Calculated properties

Crystal	Space group	Case	Theory	net spin magnetization integrated over the cell [μ_B]	Highest spin magnetic moment among all atomic sites [μ_B]	Maximum on-site orbital magnetic moment (absolute value) [μ_B]
Sr2CaPbSe4	P2/m	Al substituting for Pb, 1 in 4	PBEsol+SOC	0.996	0.205	0.001